Formula, Symmetry, Method, Result
Ag1 Mg1 Zr1, P4/nmm, DFT-r2SCAN, ρ_calc 6.06 g/cm3; formation energy with respect to competing phases 4 meV/atom; crystal binding energy relative to isolated atoms 3.56 eV/atom; density of states at the Fermi energy 0.32 per eV per atom
La2 Ni1 Sb2, P6₃/mmc, DFT-PBEsol, ρ_calc 7.13 g/cm3; formation energy with respect to competing phases 13 meV/atom; density of states at the Fermi energy 0.22 per eV per atom